First-principles data

We ran HSE06 on orthorhombic ordered Ba0.5Sr0.5PbO3 [Imm2] and found that its cell length a is 5.977 Å, its b-axis length is 8.407 Å, its lattice parameter c is 6.010 Å, its calculated density is 8.086 g/cm³ and its mean nearest-neighbor separation is 2.239 Å.
We ran optB88-vdW on LuScAs2O8 [I-4] and found that its formation enthalpy is -2.52 eV atom⁻¹.
When rhombohedral ordered TiPdGe0.5Si0.5 [R3m] (+2.4% isotropic strain within the (0001) plane) is calculated with PBEsol (remark: doubtful), the ε_s is 27.2.
We ran r²SCAN+D3(BJ) on monoclinic GeCu2O4 [C2/c] (+1.2% strain applied along the [100] axis) and found that its net magnetization is 0.00 μB/atom.
We ran vdW-DF-cx on rhombohedral LaIrH6 [R-3m] and found that its hole effective mass (harmonic mean over directions) is 0.424 m_e, its Hill-averaged shear modulus G_H is 50.40 GPa, its E_Hill is 124.1 GPa, its single-crystal elastic constant C11 is 156.8 GPa and its single-crystal elastic constant C12 is 40.83 GPa.
As measured, unstrained SrHfO3 (cubic perovskite, Pm-3m) has a band gap of 6.1 eV. We ran optB88-vdW on orthorhombic strontium hafnium oxide (SrHfO3) [Cmcm] (+3% isotropic strain within the (001) plane) and found that its calculated bandgap energy is 2.92 eV.
We ran PBEsol on KVF2Cl2 [P4/mmm] and found that its transverse sound velocity v_t of the polycrystalline aggregate is 3.092 km/s and its Debye temperature derived from elastic moduli is 379.5 K.
We ran PBEsol on trigonal AuGeAs [P3m1] (remark: without LO-TO splitting) and found that its ω_max(Γ) is 153 cm-1.
We ran LDA on L12 PtNi3 (+2% isotropic strain within the (110) plane) and found that its mean density of states in a window of roughly ±0.2 eV centred on E_F is 1.784 states/eV per atom, its mean Fermi velocity ⟨v_F⟩ is 2.352 10⁵ m/s, its spin polarization near the Fermi level is -50.88 %, its maximum atom-resolved spin moment is 0.583 μ_B, its E(ε) − E(0) is 12.43 meV per atom and its average in-plane normal stress (+ tensile, − compressive) is 8.671 GPa.
We ran HSE06 on tetragonal Rb3TlCl4 [I4/mmm] (-3% isotropic strain within the (100) plane) and found that its calculated minimum direct band gap is 4.628 eV.
We ran PBEsol on monoclinic Mg3Te2S [Cc] and found that its electron effective mass is 0.19 m_e.
We ran r2SCAN on tetragonal K5AuO2Te [P4/mmm] and found that its cell volume per atom is 29.7 Å³ per atom.
We ran LDA on W3SSe5 [P3m1] and found that its cell volume per atom is 19.2 Å³ per atom.
When orthorhombic Ti2NbPd [Cmmm] is calculated with HSE06, the cell volume per atom is 16.4 Å³ per atom.
We ran r²SCAN+rVV10 on CaTe [P63/mmc] (at 1.5 GPa, started as NiAs type) and found that its calculated minimum direct band gap is 2.272 eV.
We ran r2SCAN on orthorhombic AgInGa2 [Pmm2] (using the AgInSn2 cell parameters) (remark: doubtful) and found that its mean density of states in a window of roughly ±0.2 eV centred on E_F is 0.493 states/eV per atom and its mean Fermi velocity ⟨v_F⟩ is 7.471 10⁵ m/s.